DFT results

Compound	Symmetry	System	Method	Remark	Ionization potential [eV]	experimental value
wurtzite gallium nitride	P63mc	(10-10) slab, 8.4 Å slab	DFT (PBEsol)	-	5.73	GaN (P63mc): ionisation energy 7.5 eV (p-type; sum of electron affinity and band gap)
magnesium cadmium sulfide MgCdS2	R3m	(11-20) slab, 6.1 Å slab	DFT (PBEsol)	-	6.07	-
SnGe2SeTe2	Cm	(010) slab, 10.4 Å slab	HSE06@PBE	-	4.70	-
W2MoS5Se	-	neutral W vacancy (VW) (next to 5 S and 1 Se) in a sheet, 27-atom supercell	r²SCAN+D3(BJ)	doubtful	5.74	-